the reaction CNH2* → CNH* + H* on Mo/Si-terminated tetragonal MoSi2(110) was studied in optB88-vdW//rev-vdW-DF2 (remark: the same calculation in rev-vdW-DF2 missed its lab check), where its activation energy (E_a) relative to the adsorbed reactant state equals 1.33 eV.
Within r2SCAN+rVV10//rev-vdW-DF2, SiH2Cl2* → SiH2Cl* + Cl* on Co/Si-terminated CoSi(100) with 2.6 acac per nm² (1.56 nm² cell, acac: acetylacetonate) (remark: the same calculation in rev-vdW-DF2 missed its lab check on clean surfaces' barriers; it may split as it lands; the barrier may be too low, as DFT didn't follow the whole path; the slab's lower magnetic state isn't used) is found to have an activation energy (E_a) relative to the adsorbed reactant state of 0.79 eV.
Within RPBE//rev-vdW-DF2, CH2C(O)CHCC* dissociation to CHC(O)CHCC* + H* at the (100) surface of rhodium is found to have an activation energy (E_a) relative to the adsorbed reactant state of 0.78 eV.
Within rev-vdW-DF2, the reaction Ni(tmeda)Cl2* → Ni(CH3N(CH2)CH2CH2N(CH3)CH3)Cl2* + H* on Al/Ni-terminated NiAl(110) precovered with 11.0 H per nm² (1.64 nm² cell, tmeda: tetramethylethylenediamine) (remark: this method missed its lab check on clean surfaces' barriers) is found to have an activation energy (E_a) relative to the adsorbed reactant state of 1.64 eV and a change in transition-state energy from the clean surface, with both energies relative to the gas of 0.11 eV.
the reaction CH3CH2I* → CH2CH2I* + H* on Ru(0001) precovered with 11.8 F per nm² (1.02 nm² cell) was studied in rev-vdW-DF2 (remark: this method missed its lab check on clean surfaces' barriers; the barrier may be far too high, as the path may not begin at the reactant's lowest pose), where its activation energy (E_a) relative to the adsorbed reactant state equals 1.82 eV, its reverse barrier referenced to the products adsorbed separately equals 0.14 eV and its E_TS relative to the gas-phase reactant equals 0.45 eV.
the splitting of surface-bound SiH2Cl2 into adsorbed SiHCl2 and one hydrogen adatom on the silicon-terminated (112) face of tetragonal WSi2 precovered with 18.5 tungsten atoms per square nanometer (1.24 nm² of surface per periodic cell) was studied in optB88-vdW//rev-vdW-DF2 (remark: the same calculation in rev-vdW-DF2 missed its lab check on clean surfaces' barriers; the surface itself rearranges; an adsorbed state may be short-lived; it may split as it lands; the layer is metastable; only an estimate, as no saddle converged; a reactant or product has no intact minimum; further bonds break past the saddle), where its activation energy (E_a) relative to the adsorbed reactant state equals 0.12 eV.
the reaction Ni(dmap)2* → Ni(dmap)* + dmap* on Ni/Si-terminated NiSi(111) precovered with 10.4 O per nm² (1.54 nm² cell, dmap: 1-dimethylamino-2-propoxide) was studied in rev-vdW-DF2 (remark: this method missed its lab check on clean surfaces' barriers; the surface itself rearranges; the layer rearranges into a lower form than its reference; an adsorbed state may be short-lived; the layer has a lower arrangement that the search missed; the barrier may be far too high, as the path may not begin at the reactant's lowest pose; counts from the reactant's rearranged layer; the top may be too high, as its layer is in a higher form than the reactant's; may include a further rebuilding of the surface; a lower path may have been missed), where its activation energy (E_a) relative to the adsorbed reactant state equals 1.62 eV.
Within rev-vdW-DF2, the reaction MoCp(CO)2(NO)* → MoCp(CO)2* + NO* on Mo(110) precovered with 9.1 CO per nm² (1.75 nm² of surface per periodic cell) (remark: this method missed its lab check on clean surfaces' barriers; an adsorbed state may be short-lived; the barrier may be too high, as the path starts above the reactants' lowest state; the saddle has no imaginary mode on a rigid slab; a lower path, on which other bonds change too, may exist) is found to have an activation energy (E_a) relative to the adsorbed reactant state of 1.72 eV.
Within optB88-vdW//rev-vdW-DF2, the reaction Ti(N(CH3)2)2Cl2* → Ti(CH3NCH2)(N(CH3)2)Cl2* + H* on Si-terminated C54-TiSi2(111) precovered with 17.6 Ti per nm² (1.36 nm² of surface per periodic cell) (remark: the same calculation in rev-vdW-DF2 missed its lab check on clean surfaces' barriers; the program warned about an electronic state; an adsorbed state may be short-lived; it may split as it lands) is found to have an activation energy (E_a) relative to the adsorbed reactant state of 0.53 eV.
Within optB88-vdW//rev-vdW-DF2, the reaction EtCpH* → (EtCp)* + H* on Ir(100) (EtCpH: 1-ethylcyclopentadiene) (remark: the same calculation in rev-vdW-DF2 missed its lab check) is found to have an activation energy (E_a) relative to the adsorbed reactant state of 0.40 eV and an E_TS relative to the gas-phase reactant of -2.63 eV.
Within rev-vdW-DF2, the reaction Al(C2H5)(EtCp)* → Al(EtCp)* + C2H5* on Al-terminated Ni2Al3(10-11) (remark: this method missed its lab check; an adsorbate's ring lies on the surface, and has nearly left its metal; the barrier may be too low, as DFT didn't follow the whole path; the barrier may be far too high, as the path may not begin at the reactant's lowest pose) is found to have an activation energy (E_a) relative to the adsorbed reactant state of 0.57 eV.
CCCHCCF2* → CCCHCCF* + F* on Al/Cu-terminated θ-CuAl2(101) was studied in r2SCAN+rVV10//rev-vdW-DF2 (remark: the same calculation in rev-vdW-DF2 missed its lab check; the saddle has no imaginary mode on a rigid slab), where its activation energy (E_a) relative to the adsorbed reactant state equals 0.54 eV.
Within optB88-vdW//rev-vdW-DF2, the surface reaction SiHN(C(CH3)(NCH3))(CH3)(ads) → SiN(C(CH3)(NCH3))(CH3)(ads) + H(ads) on CoSi2(110) (Co/Si termination) (remark: the same calculation in rev-vdW-DF2 missed its lab check) is found to have an activation energy (E_a) relative to the adsorbed reactant state of 0.85 eV.
the surface step SiCl4* → SiCl3* + Cl* on the Ni termination of δ-Ni2Si(100) (cell axes b < a < c) covered beforehand with 2.9 CH2CHCH2 per nm² (1.05 nm² of surface per periodic cell) was studied in RPBE//rev-vdW-DF2 (remark: the layer rearranges into a higher form than its reference, and a lower one may exist; the reactant is unbound in this method, so this means little), where its activation energy (E_a) relative to the adsorbed reactant state equals 1.84 eV.
the surface reaction CpAl(CH3CH(CH2)CH3)2(ads) → Al(CH3CH(CH2)CH3)2(ads) + Cp(ads) on Al/Ir-terminated IrAl(110) was studied in optB88-vdW//rev-vdW-DF2 (remark: the same calculation in rev-vdW-DF2 missed its lab check; an adsorbate's ring lies on the surface, and has nearly left its metal), where its activation energy (E_a) relative to the adsorbed reactant state equals 0.20 eV.
Within r2SCAN+rVV10//rev-vdW-DF2, breakdown of Ti(CH2)Cl3 already adsorbed on Si/Ti-terminated Ti5Si3(0001) into TiCl3* and CH2* (remark: the same calculation in rev-vdW-DF2 missed its lab check; run without spin, with rev-vdW-DF2's change with spin added; the program warned about an electronic state) is found to have an activation energy (E_a) relative to the adsorbed reactant state of 0.16 eV.